transition-state theory on r2SCAN+rVV10 gives the reaction [C4H9O3P]H* + Ru(EtCp)(dmpd) → [C4H9O3P]Ru(EtCp)* + Hdmpd (Ru(EtCp)(dmpd) = (2,4-dimethylpentadienyl)(ethylcyclopentadienyl)ruthenium) at a full inhibitor layer of butylphosphonic acid (bound by BuPO3H2 + OH* → PC4H10O3* + H2O; 0.7 per nm²) on methylated a-SiO2 (SiOCH model) with 2.8 Si-CH3 and 1.4 OH per nm² (1.45 nm² cell, gas at 10 Pa) (remark: not checked against measurements; one patch of a glass that a learned potential made; the slab may have a lower form; with estimated vibrations) an Arrhenius activation energy for product desorption into the gas phase at 250 °C of 0.89 eV, a log10 A (s⁻¹) for desorption of the gaseous product at 250 °C of 19.7 and a base-10 logarithm of the product desorption rate constant in s⁻¹ at 250 °C of 11.1.